First-principles data

| Formula | Space group | Theory | Mean Bader basin volume (Ag) [Å³] | Mean Bader basin volume (Ra) [Å³] | Mean Bader basin volume (Ge) [Å³] | Mean Bader basin volume (Se) [Å³] |
|---|---|---|---|---|---|---|
| RaAg2GeSe4 | I222 | r2SCAN+rVV10 | 22.9 | 30.8 | 15.1 | 31.7 |